{"compound": "trigonal In2AlP2Sb", "space_group": "P-3m1", "method": "PBEsol+D3", "computed band gap [eV]": 0.00}
{"compound": "rhombohedral BaPdNiGa", "space_group": "R3m", "method": "DFT-r2SCAN", "lattice constant a [Å]": 4.312, "lattice constant c [Å]": 16.68, "density [g/cm³]": 6.902, "mean distance to the nearest neighbour [Å]": 2.666}
{"compound": "cubic Rh3Ru", "space_group": "Pm-3m", "system": "in the unit cell of Rh3Co", "method": "optB86b-vdW", "lowest optical phonon at the zone centre (negative if imaginary) [cm⁻¹]": 192.5}
{"compound": "rhombohedral RhCu", "space_group": "R-3m", "method": "DFT-PBEsol", "volume [Å³ per atom]": 12.6}
{"compound": "BaAg5", "space_group": "P6/mmm", "method": "OFR2", "density of states within about 0.2 eV of the Fermi level [states/eV per atom]": 0.503}
{"compound": "tetragonal CuNi2AuN", "space_group": "P4/mmm", "method": "SG4", "elastic constant C33 [GPa]": 314.6, "elastic constant C44 [GPa]": 65.70, "Drude plasma energy (mean over directions) [eV]": 3.520, "Drude plasma energy (in the basal plane) [eV]": 3.977, "Drude plasma energy (along c) [eV]": 2.353, "resistivity times mean free path, ρλ (mean over directions) [10⁻¹⁶ Ω m²]": 13.01}
{"compound": "Cu3AsS4", "space_group": "Pmn21", "system": "-0.5% biaxial strain in the (100) plane", "method": "rev-vdW-DF2", "density of states within about 0.4 eV of the Fermi level [states/eV per atom]": 0.190}
{"compound": "monoclinic scandium oxysulfide (Sc2O2S)", "space_group": "C2/c", "method": "DFT-r2SCAN", "static permittivity": 28.2}
{"compound": "tetragonal TaTiNbAu", "space_group": "P4mm", "method": "DFT-r2SCAN", "volume [Å³ per atom]": 17.4}
{"compound": "D03 Cu3Al", "method": "DFT-r2SCAN", "lowest optical phonon at the zone centre (negative if imaginary) [cm⁻¹]": 164.3}
{"compound": "Be3Cd2STe4", "space_group": "Cm", "method": "DFT-PBEsol", "mean electron mass [electron masses]": 0.26}
{"compound": "tetragonal MgIn2SnN4", "space_group": "I-42m", "method": "AFQMC", "cohesive energy [eV/atom]": 3.991}